Calculated properties

OH-terminated amorphous SiO₂ (4.1 OH nm⁻²), MoO2Cl2 adsorbed on a full inhibitor layer of dichlorodimethylsilane (bound by SiMe2Cl2 + H* → SiC2H6Cl* + HCl; 2.8 per nm²), surface cell area 1.45 nm² by transition-state theory on HSE06-D3(BJ)//r²SCAN+rVV10 (remark: not checked against measurements; one patch of a glass that a learned potential made; the slab has a lower form; with estimated vibrations) => log10 of the rate constant of molecular desorption in s⁻¹ (250 °C) 12.3
OH-terminated amorphous Al₂O₃ (7.2 OH nm⁻²), MoO2Cl2 adsorbed on a full inhibitor layer of ethanol (bound by EtOH + OH* → C2H5O* + H2O; 5.4 per nm²), surface cell area 1.11 nm² by transition-state theory on rev-vdW-DF2//r²SCAN+rVV10 (remark: not checked against measurements; one patch of a glass that a learned potential made; the slab has a lower form; with estimated vibrations) => log10 of the rate constant of molecular desorption in s⁻¹ (250 °C) 12.0
Si(100) (2×1) reconstructed surface with every dimer atom capped by one H, MoO2Br2 adsorbed, surface cell area 1.18 nm² by transition-state theory on r²SCAN+rVV10 (remark: not checked against measurements) => log10 of the rate constant of molecular desorption in s⁻¹ (150 °C) 12.7
Mo (110), bare, bis(tert-butylimido)bis(dimethylamido)molybdenum adsorbed on a full inhibitor layer of ethanol (bound by EtOH → C2H5O* + ½ H2; 5.9 per nm²), less one molecule per cell,, surface cell area 1.54 nm² by transition-state theory on optB88-vdW//r²SCAN+rVV10 (remark: not checked against measurements; the reference layer relaxed to a lower form; with estimated vibrations) => log10 of the rate constant of molecular desorption in s⁻¹ (150 °C) 9.4, log10 of the rate constant of molecular desorption in s⁻¹ (250 °C) 11.4, log10 of the rate constant of molecular desorption in s⁻¹ (350 °C) 12.7